Cd$_{6}$SeTe$_{5}$ in R3 by PBEsol => Debye temperature (elastic) 160.8 K
Mg$_{4}$Hg$_{2}$Se$_{2}$TeS$_{3}$ in C2 by PBEsol => Debye temperature (elastic) 201.3 K, reciprocal of the direction-averaged inverse hole effective mass 0.388 m_e
Ge$_{7}$C in Pmm2 by SevenNet-0 (machine-learned potential) (remark: doubtful: it relaxed to a cell whose proportions differ from the given one's by over 8%) => Debye temperature (elastic) 235.8 K
Mo$_{5}$Al in Cmmm by HSE06 => Debye temperature (elastic) 415.9 K
CaCdAsH in P6$_{3}$mc by PBEsol => Debye temperature (elastic) 321.5 K
CrAl$_{2}$Ga$_{2}$ in Fmmm by SevenNet-0 (machine-learned potential) => Debye temperature (elastic) 397.4 K
InAl$_{2}$NAs$_{2}$ in Imm2 by PBEsol => Debye temperature (elastic) 371.9 K
LiAcPH in P4/nmm by PBEsol => Debye temperature (elastic) 307.8 K
NaRhSSe in R3m by PBEsol => Debye temperature (elastic) 276.7 K
PdAs2 in C2/c by LDA => Debye temperature (elastic) 308.3 K
Zr$_{4}$Ga$_{3}$Si$_{5}$ in Cm by PBEsol => Debye temperature (elastic) 506.1 K
MgHfGa$_{2}$ in P4/mmm by r2SCAN => Debye temperature (elastic) 353.2 K
InGaB2P3Sb in Cm by MACE-MPA-0 (machine-learned potential) (remark: doubtful: it relaxed to a cell whose proportions differ from the given one's by over 8%) => Debye temperature (elastic) 296.5 K
LiVN$_{2}$ in I$\bar{4}$2d by HSE06 => Debye temperature (elastic) 613.1 K
SrBe$_{2}$PAs in I4mm by r2SCAN => Debye temperature (elastic) 390.5 K
AgGaGeSeS3 in P1 by PBEsol => Debye temperature (elastic) 243.0 K
RbY$_{2}$TlSe$_{4}$ in P$\bar{6}$m2 by PBEsol => Debye temperature (elastic) 221.7 K
Nb$_{3}$WB$_{4}$ in Cm by HSE06 => Debye temperature (elastic) 725.1 K
Ba2CuS3 in Immm by PBEsol => Debye temperature (elastic) 271.6 K
TiSiC$_{2}$ in P$\bar{4}$m2 by PBEsol => Debye temperature (elastic) 591.3 K
RbKCd$_{2}$Cl$_{4}$Br$_{2}$ in I4/mmm by PET-MAD-S 1.6 (machine-learned potential) => Debye temperature (elastic) 215.0 K
AlNbO4 in P2/c by PBEsol => Debye temperature (elastic) 652.6 K
CaCdSn$_{2}$O$_{6}$ in Imm2 by PBEsol => Debye temperature (elastic) 477.9 K
Zn$_{2}$Sn$_{2}$Bi$_{3}$As in C2 by PET-MAD-S 1.6 (machine-learned potential) => Debye temperature (elastic) 182.5 K